First-principles data

Within rev-vdW-DF2//r²SCAN+rVV10, the reaction Hf(NMe2)4 → C8H23HfN4* + H* (by C-H scission; Hf(NMe2)4 = tetrakis(dimethylamido)hafnium) at a full inhibitor layer of diethyl sulfide (bound by Et2S → C2H5S* + C2H5*; 2.5 per nm²) on bare ruthenium(0001) (1.57 nm² cell) (remark: not checked against measurements; the inhibitors move aside, over an unknown barrier) is found to have a transition-state energy relative to the separated reactants of 0.53 eV, an activation barrier from the adsorbed state of 1.27 eV, a ΔE_TS, inhibited minus uninhibited surface, each at its best site of 3.36 eV and a reaction energy before product desorption, relative to the separated reactants of -0.05 eV.

Within r²SCAN+rVV10, the reaction O-H* + Hf(NMe2)4 → O-Hf(NMe2)3* + HNMe2 (Hf(NMe2)4 = tetrakis(dimethylamido)hafnium) at a full inhibitor layer of trimethoxy(propyl)silane (bound by Si(nPr)(OMe)3 + H* → SiC5H13O2* + CH4O; 2.8 per nm²) on a-SiO2 with an OH site density of 4.1 sites/nm² (1.45 nm² cell) (remark: not checked against measurements; from a constrained structure, not a true saddle; one patch of a glass that a learned potential made; the slab has a lower form) is found to have a transition-state energy relative to the separated reactants of 1.49 eV and an activation barrier from the adsorbed state of 2.17 eV.

Within r²SCAN+rVV10, the reaction Ru(dmbd)(CO)3 → Ru(CO)3* + dmbd* (Ru(dmbd)(CO)3 = tricarbonyl(2,3-dimethylbutadiene)ruthenium) at a full inhibitor layer of aniline (bound by aniline → C6H6N* + ½ H2; 4.5 per nm²) on pristine TiN(100) (1.78 nm² cell) (remark: not checked against measurements; from a constrained structure, not a true saddle; the inhibitors move aside, over an unknown barrier) is found to have a transition-state energy relative to the separated reactants of 5.49 eV and a ΔE_TS, inhibited minus uninhibited surface, each at its best site of 6.55 eV.

Within rev-vdW-DF2//r²SCAN+rVV10, the reaction MoCl5 → MoCl4* + Cl* at a full inhibitor layer of trichloro(propyl)silane (bound by Si(nPr)Cl3 + H* → SiC3H7Cl2* + HCl; 2.7 per nm²) on a-Al2O3 with an OH site density of 7.2 sites/nm² (1.11 nm² cell) (remark: not checked against measurements; from a constrained structure, not a true saddle; one patch of a glass that a learned potential made; the slab has a lower form) is found to have a transition-state energy relative to the separated reactants of 0.81 eV, an activation barrier from the adsorbed state of 1.52 eV and a ΔE_TS, inhibited minus uninhibited surface, each at its best site of 2.22 eV.

Within rev-vdW-DF2//r²SCAN+rVV10, the reaction ZrCl4 → ZrCl3* + Cl* at a full inhibitor layer of (dimethylamino)trimethylsilane (bound by SiMe3(NMe2) → SiC5H14N* + ½ H2; 2.0 per nm²) on bare tungsten(110) (1.48 nm² cell) (remark: not checked against measurements; a higher saddle may lie on the way; an unconfirmed saddle; the inhibitors move aside, over an unknown barrier) is found to have a transition-state energy relative to the separated reactants of -1.23 eV and an activation barrier from the adsorbed state of 0.23 eV.

Within ωB97M-V//r²SCAN+rVV10, the reaction O-[C3H7Cl2Si]* + Hf(NMe2)4 → O-Hf(NMe2)3* + [C3H7Cl2Si]NMe2* (Hf(NMe2)4 = tetrakis(dimethylamido)hafnium) at a full inhibitor layer of trichloro(propyl)silane (bound by Si(nPr)Cl3 + H* → SiC3H7Cl2* + HCl; 2.5 per nm²), less one molecule per cell, on a-HfO2 with an OH site density of 6.7 sites/nm² (1.19 nm² cell) (remark: not checked against measurements; a higher saddle may lie on the way; an unconfirmed saddle; one patch of a glass that a learned potential made) is found to have a transition-state energy relative to the separated reactants of -0.44 eV and an activation barrier from the adsorbed state of 0.68 eV.

The reaction [C6H6N]* + TiCl4 → Cl* + [C6H6N]TiCl3 at a full inhibitor layer of aniline (bound by aniline + OH* → C6H6N* + H2O; 2.7 per nm²), less one molecule per cell, on amorphous TiO2 with 4.1 OH per nm² (1.46 nm² cell) was studied in HSE06-D3(BJ)//r²SCAN+rVV10 (remark: not checked against measurements; from a constrained structure, not a true saddle; one patch of a glass that a learned potential made; the products lie above the transition state), where its transition-state energy relative to the separated reactants equals -0.97 eV.

Within r²SCAN+rVV10, the reaction O-[C3H9Si]* + MoCl5 → O-MoCl4* + [C3H9Si]Cl at a full inhibitor layer of (dimethylamino)trimethylsilane (bound by SiMe3(NMe2) + H* → SiC3H9* + C2H7N; 2.0 per nm²), less one molecule per cell, on (0001) surface of β-Si3N4 with 6.0 OH and 6.0 NH groups per square nanometre (1.50 nm² cell) (remark: not checked against measurements; an unconfirmed saddle; the slab has a lower form) is found to have a transition-state energy relative to the separated reactants of 1.88 eV and an activation barrier from the adsorbed state of 3.24 eV.